Ge3C in P-6m2, No. 187 was studied in PET-MAD-S 1.6 (machine-learned potential) (remark: without LO-TO splitting), where its maximum zone-center phonon frequency (no LO-TO splitting) equals 800 cm⁻¹.
Within HSE12, Ca2HgNSb in P4/mmm, No. 123 (remark: without LO-TO splitting) is found to have a maximum zone-center phonon frequency (no LO-TO splitting) of 459 cm⁻¹.